| Formula | Symmetry | Case | Functional | Remark | Result |
|---|---|---|---|---|---|
| P63/m AcBr3(10-11) on Pm-3m BaSnO3(100) | - | - | r²SCAN+rVV10 with HSE06 band edges | - | hole barrier from AcBr$_3$ into BaSnO$_3$ 1.44 eV; electron barrier from BaSnO$_3$ into AcBr$_3$ 3.79 eV |
| Pd$_3$Sn(100) on a BaB$_2$O$_4$(11$\bar{2}$0) substrate | - | - | r²SCAN+rVV10 | this method failed a lab check: work of separation | ideal work of separation (W$_{sep}$) 0.843 J m⁻² |
| Lu$_2$Ti$_2$O$_7$(110) on a BeTe(110) substrate | - | - | r²SCAN+rVV10 | - | ideal work of separation (W$_{sep}$) 0.561 J m⁻²; closest atomic contact across the interface 1.53 Å; interface dipole Δ -1.91 eV |
| Sr$_2$Ta$_2$O$_7$(010) on InGaAs$_2$(100) [zincblende (110)] | - | - | r²SCAN+rVV10 with HSE06 band edges | - | hole barrier from Sr$_2$Ta$_2$O$_7$ into InGaAs$_2$ -3.93 eV; electron barrier from InGaAs$_2$ into Sr$_2$Ta$_2$O$_7$ -0.130 eV |
| BP(110) on a rhombohedral LaAlO$_3$(10$\bar{1}$4) substrate | - | - | r²SCAN+rVV10 | - | ideal work of separation (W$_{sep}$) 1.84 J m⁻²; closest atomic contact across the interface 1.49 Å; interface dipole Δ 1.74 eV |
| Er$_2$OsAl$_3$ | P6$_3$/mmc, no. 194 | partner: Mg(0001), face: (0 0 1) | DFT (PBEsol) | - | DFT-PBEsol W$_{adh}$ for the interface with Mg(0001) 1.94 J m⁻²; PBEsol wetting ratio with Mg(0001) 1.542 |
| CoPt(101) on a Ti$_2$AlN(0001) substrate | - | - | r²SCAN+rVV10 | - | ideal work of separation (W$_{sep}$) 5.52 J m⁻²; closest atomic contact across the interface 2.44 Å; V$_{CPD}$ 0.394 eV |
| ferroelectric orthorhombic HfO$_2$(110) on BeSe(110) | - | - | r²SCAN+rVV10 with HSE06 band edges | - | hole barrier from HfO$_2$ into BeSe -4.08 eV; electron barrier from BeSe into HfO$_2$ -1.37 eV |
| ScSb(100) on a SrMg(100) substrate | - | - | r²SCAN+rVV10 | - | ideal work of separation (W$_{sep}$) 1.36 J m⁻²; closest atomic contact across the interface 2.92 Å; V$_{CPD}$ 0.852 eV |
| Ti3Ru on amorphous Al2O3 | - | - | r²SCAN with HSE06 band edges | a learned potential made the glass; doubtful | barrier height Φ$_{Bp}$ 4.70 eV |
| Au(111) on a CaCd$_2$P$_2$(10$\bar{1}$1) substrate, fit 3 | - | - | r²SCAN+rVV10 | this method failed a lab check: work of separation | ideal work of separation (W$_{sep}$) 1.17 J m⁻² |
| LaGa$_2$(0001) on a Mg(0001) substrate, fit 2 | - | - | r²SCAN+rVV10 | - | ideal work of separation (W$_{sep}$) 1.73 J m⁻²; closest atomic contact across the interface 2.75 Å; V$_{CPD}$ 0.490 eV |